Computed values

r2SCAN+U predicts that InTiIrO5 [Pnma] has an E_f of -2.06 eV per atom.
r2SCAN+rVV10 gives K3Mn5Al2TiO16 [P1] an E_f of -2.47 eV per atom.
r2SCAN+rVV10 predicts that Ni3GaAs3 [Pmn2_1] has an E_f of -0.31 eV per atom.
r2SCAN+rVV10 predicts that CaSn2 [R-3m] has an E_f of -0.57 eV per atom.
r²SCAN gives B6C [R-3m] an E_f of 0.02 eV per atom.
r2SCAN+rVV10 predicts that BiNbO4 [P2_1/c] has an E_f of -2.34 eV per atom.
r2SCAN+rVV10 gives BiSbF [R-3m] an E_f of -0.90 eV per atom.
r²SCAN predicts that NiAl3SiN5 [P-42m] has an E_f of -1.23 eV per atom.
r²SCAN predicts that ZnHfMoO6 [Pbcn] has an E_f of -2.52 eV per atom.
r²SCAN predicts that Cs3TlI4 [R-3m] has an E_f of -1.51 eV per atom.
r²SCAN predicts that Y2PtZrO6 [Cm] has an E_f of -3.09 eV per atom.
r2SCAN+rVV10 predicts that ScMg3TiSb4 [P3] has an E_f of -0.59 eV per atom.
r2SCAN+rVV10 gives La2SbO5 [P-1] an E_f of -3.00 eV per atom.
r2SCAN+rVV10 gives CrTe3 [P-31m] an E_f of -0.20 eV per atom.
r2SCAN+rVV10 gives RuV2O7 [C2/c] an E_f of -2.10 eV per atom.
r²SCAN gives Sr2MoO5 [P4mm] an E_f of -2.68 eV per atom.